orthorhombic YSc6InN8 (Cmmm), biaxially strained by +3% in the (001) plane | vdW-DF-cx | me* 0.26 m0
SnGeTe2 (Cm), +2.25% biaxial strain in the (001) plane | DFT (PBEsol) (remark: doubtful: the gap is so narrow that the bands may be crossed or inverted) | theoretical lowest direct bandgap 0.237 eV